First-principles data

According to HSE06 on r2SCAN geometries, an In atom (neighbours O at 2.07, 2.09, 2.15, 2.16 and 2.25 Å; nearest metal Ga at 2.98 Å; 2.73 Å from the defect) at an O vacancy holding two H (charge +1; as two H on metals; the missing O was bonded to 1 In and 3 Zn; nearest metals Zn at 1.8 Å, In at 2.0 Å, Zn at 2.1 Å, Zn at 3.0 Å and Zn at 3.1 Å) in low-density non-crystalline InGaZnO$_{4}$ (mass density 4.75 g/cm³) (remark: a learned potential made the glass; the structure isn't a minimum in HSE06; this form is never the stable one in HSE06) has a net s spin on the atom (in its PAW sphere) of -0.002 electrons, a net p spin on the atom (in its PAW sphere) of -0.001 electrons and a net d spin on the atom (in its PAW sphere) of 0.001 electrons.